solid In2(C2H7N2)2(Me)4 (C2H7N2 has SMILES CN(C)[NH-]), hypothetical molecular solid isotypic with the gallium analogue, P-1, Z(primitive) = 1 / rev-vdW-DF2 (remark: the real compound may be bridged, and far less volatile) / mean In-C bond length: 2.176 Å / mean In-N bond length: 2.259 Å / shortest intermolecular C-H contact: 2.84 Å / shortest intermolecular C-C contact: 3.46 Å / shortest intermolecular H-H contact: 2.34 Å / shortest intermolecular In-C contact: 4.35 Å